Computed values

Compound  Symmetry  Functional  Magnetization [T]
K3Ce2ScS6  C2/m  r2SCAN+rVV10  0.074